Computed values

Calculations on 1T-SnSe2 [P-3m1] ((0001) plane strained biaxially by +3%) with evGW0@r2SCAN yield a theoretical band gap of 1.10 eV. Measurements on unstrained SnSe2 (P-3m1) find a band gap of 1.05 eV (approximate value).